Calculations on WMoS2Se2 in Pm (+4.5% uniaxial strain along [100], other dimensions held) with PBE+D3(BJ) yield an average nearest-neighbor distance of 2.455 Å, a distance from tungsten to the closest atom in its first coordination shell of 2.417 Å and a longest W–neighbour distance in the first coordination sphere of 2.560 Å.
Calculations on LaMnMg2 in P4/mmm (on the lattice of LaMnAl2) with DFT-PBEsol yield an average nearest-neighbor distance of 2.723 Å and an average of the 5 shortest interatomic distances from the Mg site of 2.683 Å.
Calculations on CuGaSSe in Pmm2 (keeping the CuInSSe lattice) with DFT (r2SCAN) yield an average nearest-neighbor distance of 2.418 Å and an average of the 4 shortest interatomic distances from the Ga site of 2.467 Å.
Calculations on a nanosheet of Sn₂SO (under an in-plane biaxial strain of +2%) with DFT-PBEsol yield an average nearest-neighbor distance of 2.259 Å, a height difference Δz between the highest and lowest atoms of 2.736 Å, a distance from sulfur to the closest atom in its first coordination shell of 2.569 Å and a longest S–neighbour distance in the first coordination sphere of 2.620 Å.